DFT results

crystal & symmetry & system & theory & remark & result \\
\hline
Hf2Pt9Zn & P4/mmm, tetragonal & Pt-site Au (AuPt) (site 2 of 4), 1 out of 18 & r²SCAN+SOC & - & DOS within ~0.4 eV of EF 0.423 states/eV per atom \\
BaSr3O3 & R3m & - & MACE-MPA-0 (machine-learned potential) & - & polycrystalline transverse sound velocity 1.839 km/s; Debye temperature from elastic constants 199.2 K \\
C2N2NbZr3 & R-3m, rhombohedral & (11-20)-oriented surface, 6.4 Å thick film & HSE06 & - & workfunction 3.18 eV \\
NaO8Rb3W2 & P-3m1, trigonal & W-site vanadium, 1 out of 6 & r2SCAN & - & total spin moment ms of the cell 1 μB; maximum local spin moment 0.386 μB \\
MnS4Se2Ta2 & P3m1, trigonal & - & rVV10 & not the ground state & DOS within ~0.4 eV of EF 0.635 states/eV per atom; spin polarisation of the electronic states near the Fermi level -7.51 %; maximum local spin moment 2.581 μB \\
Al7CoPd4 & Immm, orthorhombic & closely spaced impurity pair & r2SCAN & - & shortest Co–Co distance 2.642 Å \\
CuPt2Zn & I4/mmm, tetragonal & neutral Pt vacancy (VPt), 32-atom supercell & PBEsol & - & DOS within ~0.4 eV of EF 0.443 states/eV per atom \\
Au3Ag2In & P-6m2 & (11-20) surface, 8.9 Å film & r²SCAN+SOC & - & workfunction 4.45 eV \\